DFT results

ZrPtGe in F-43m; DFT (PBE); formation energy -1.02 eV per atom
lithium cyanamide in #139, +5.4% [100]/[001] shear strain; PET-MAD-S 1.6 (machine-learned potential); energy relative to the unstrained cell 0.997 meV/atom; shear stress 0.487 GPa
AlIn2P2Sb in #156; DFT (PBEsol); density 4.618 g/cm³; mean distance to the nearest neighbour 2.507 Å; lattice constant a 4.197 Å; lattice constant c 10.38 Å; mean distance from the In site to its 4 nearest neighbours 2.645 Å
lithium in #225; DFT (r2SCAN); electron-phonon coupling constant λ 0.370; electrons' mean free path at 300 K 11.88 nm [measured: Li (phase not stated): electron–phonon coupling constant = 0.4 (recommended thermodynamic lambda)]
B2GaN2P in #119, +3.6% equibiaxial strain in (001); HSE03; calculated band gap 1.62 eV
SrCuP in P63/mmc; DFT (r2SCAN); density of states within about 0.2 eV of the Fermi level 0.072 states/eV per atom
CTaTi in #156; PET-OMAD-S (machine-learned potential); lowest optical phonon at the zone centre (negative if imaginary) 203.0 cm⁻¹
copper, at a pressure of 1.5 GPa; DFT (PBEsol); electron-phonon coupling constant λ 0.116; electrons' mean free path at 300 K 41.12 nm [measured: Cu (Fm-3m) at ambient pressure: electron–phonon coupling constant = 0.08 (femtosecond pump-probe reflectivity)]